{"formula": "Mo1 S1 Te3 V1", "sg": "P3m1", "xc": "LDA (VWN)", "total magnetic moment per atom [μB per atom]": 0.07}
{"formula": "SnSe2", "sg": "Pa-3", "xc": "MACE-MPA-0 (machine-learned potential)", "remark": "doubtful: it includes the strain energy of another functional's geometry", "ΔE vs. 1T structure [meV/atom]": 206.6}
{"formula": "Al4 S2 Se1 Te1", "sg": "P3m1", "xc": "LDA", "softest optical mode frequency at q = 0 (negative if unstable) [cm⁻¹]": 24.23}
{"formula": "Al1 In3 O6", "sg": "R3", "case": "with the lattice vectors of Ti3AlO6", "xc": "PBEsol", "mean distance to the closest neighbouring atom [Å]": 1.879, "mean bond length between the In site and its 6 nearest neighbours [Å]": 2.088}
{"formula": "Co1 Mn1 Pd1 Pt1", "sg": "Pmmm", "case": "with the lattice vectors of MnCoPtNi", "xc": "PBEsol", "mean distance to the closest neighbouring atom [Å]": 2.543, "mean bond length between the Pd site and its 12 nearest neighbours [Å]": 2.560}
{"formula": "S1 Se3 Sn1 Zr1", "sg": "P3m1", "case": "(0001) biaxial strain, ε∥ = +2.4%, ε⊥ = 0", "xc": "rev-vdW-DF2", "computed smallest direct gap [eV]": 0.961}
{"formula": "palladium selenite", "case": "freestanding sheet", "xc": "HSE06@PBE", "computed band-gap energy [eV]": 2.75}
{"formula": "Pt3Ni3As2", "sg": "P-4m2", "xc": "PET-OMat-S (machine-learned potential)", "enthalpy of formation [eV/atom]": -0.05}
{"formula": "Co6 Mn1 Pt1", "sg": "P4/mmm", "case": "uniaxial ε_[110] = +2%, ε⊥ = 0", "xc": "PBEsol", "remark": "doubtful", "total magnetic moment per atom [μB per atom]": 0.68}
{"formula": "Nb1 O5 Ta1", "sg": "Pmn21", "case": "uniaxial strain ε = -1.5% along [001]", "xc": "r2SCAN", "cell volume per atom [Å³ per atom]": 13.9}
{"formula": "Ca1 Mg2 Sb2", "sg": "P-3m1", "case": "uniaxial strain ε = +1% along [11-20]", "xc": "PBE", "ε(0)": 17.7}
{"formula": "sodium oxide", "sg": "Pnma", "case": "uniaxial strain ε = +3% along [100]", "xc": "PBE", "remark": "doubtful", "directionally averaged hole effective mass (harmonic mean) [m_0]": 1.105}